Simulation summary

Within HSE06, MgBr2·6H2O (C2/m) is found to have a calculated band-gap energy of 5.62 eV. Rb3OBr (Pm-3m) was studied in r²SCAN + SOC, where its r2SCAN+SOC band gap equals 0.83 eV. C12H12CuN2O2S (P-1) was studied in r²SCAN+rVV10 shifted to the HSE06 gap, where its refractive index n (λ → ∞) equals 1.81, its optical dielectric constant equals 3.29, its 589 nm refractive index equals 1.87, its optical anisotropy Δn in the long-wavelength limit equals 0.133, its optical birefringence at 589 nm equals 0.150 and its Abbe value equals 17. Within r²SCAN+rVV10, Na2CaIrCl8 (P2/m) is found to have an electric field gradient Vzz at Na of 0.63 ×10²¹ V/m², a η of the EFG at Na of 0.44, an absolute value of eQV_zz/h at the sodium nucleus of 1.60 MHz, a highest zero-field quadrupole resonance frequency of the Na nuclei of 0.823 MHz, an electric field gradient Vzz at Ca of -4.95 ×10²¹ V/m² and a η of the EFG at Ca of 0.74.